We ran r²SCAN+rVV10//rev-vdW-DF2 on the reaction tmeda* → CH3N(CH2)CH2CH2N(CH3)CH3* + H* on Ni/Si-terminated NiSi(111) (tmeda: tetramethylethylenediamine) (remark: the same calculation in rev-vdW-DF2 missed its lab check) and found that its activation energy from the adsorbed reactant is 1.58 eV and its transition-state energy referenced to the vapour-phase reactant is -0.40 eV.

We ran rev-vdW-DF2 on CH3OH* → CH3* + OH* on Mo(321) (remark: this method missed its lab check) and found that its activation energy from the adsorbed reactant is 0.79 eV and its transition-state energy referenced to the vapour-phase reactant is -0.25 eV.

When the reaction Ir(cod)(Cp)* → Ir(Cp)* + cod* on Ir(211) (cod: 1,5-cyclooctadiene) is calculated with rev-vdW-DF2 (remark: this method missed its lab check; a lower path, on which other bonds change too, may exist; only an estimate, as no saddle converged), the activation energy from the adsorbed reactant is 3.97 eV and the transition-state energy referenced to the vapour-phase reactant is 1.78 eV.

We ran rev-vdW-DF2 on the decomposition of surface-bound CH2N to surface-bound HCN and hydrogen adatom on Ru(10-15) (remark: this method missed its lab check) and found that its activation energy from the adsorbed reactant is 0.25 eV.

When CHC(CH)OH* → CHCOH* + CH* on Ni(111) is calculated with optB88-vdW//rev-vdW-DF2 (remark: the same calculation in rev-vdW-DF2 missed its lab check; the barrier may be too low, as DFT didn't follow the whole path), the activation energy from the adsorbed reactant is 0.82 eV.

When the elementary step OH_ad → H_ad + O_ad on the Rh(111) surface in the presence of 6.0 coadsorbed CH3C per nm² (1.01 nm² cell) is calculated with rev-vdW-DF2 (remark: this method missed its lab check on clean surfaces' barriers), the activation energy from the adsorbed reactant is 0.92 eV, the Ea of the reverse step, with the products adsorbed apart as the reference is 1.12 eV and the coverage-induced shift of the transition-state energy from its clean-surface value, both relative to the gas phase is 0.11 eV.

We ran RPBE//rev-vdW-DF2 on the reaction cyclo[C(CHCH3)CHCHCHCH]* → cyclo[C(CHCH2)CHCHCHCH]* + H* on Al/Co-terminated CoAl(110) and found that its activation energy from the adsorbed reactant is 0.55 eV and its transition-state energy referenced to the vapour-phase reactant is -0.24 eV.

We ran rev-vdW-DF2 on the reaction cyclo[C(CCH2)CCHCHCH]* → cyclo[CCCHCHCH]* + CH2C* on Ru/Si-terminated CsCl-type RuSi(110) (remark: this method missed its lab check) and found that its activation energy from the adsorbed reactant is 1.66 eV.

When the decomposition of surface-bound CH2C(O)CHC(C)O to surface-bound CH2C(O)CHCC and oxygen adatom on Co(0001) is calculated with r²SCAN+rVV10//rev-vdW-DF2 (remark: the same calculation in rev-vdW-DF2 missed its lab check; its magnetic state may differ from rev-vdW-DF2's), the activation energy from the adsorbed reactant is 0.92 eV.

We ran rev-vdW-DF2 on ScI2(a) → ScI(a) + I(a) on Al3Sc(111)-Al/Sc (remark: this method missed its lab check) and found that its activation energy from the adsorbed reactant is 0.81 eV.

We ran optB88-vdW//rev-vdW-DF2 on the reaction SiF2I* → SiFI* + F* on Si-terminated MnP-type RhSi(011) (axes b < a < c) (remark: the same calculation in rev-vdW-DF2 missed its lab check) and found that its activation energy from the adsorbed reactant is 0.27 eV.

We ran rev-vdW-DF2 on the splitting of Mo(CO)2* into Mo(CO)* and CO* on the tetragonal MoSi2(112) surface with silicon as the outermost layer (remark: this method missed its lab check) and found that its activation energy from the adsorbed reactant is 1.56 eV.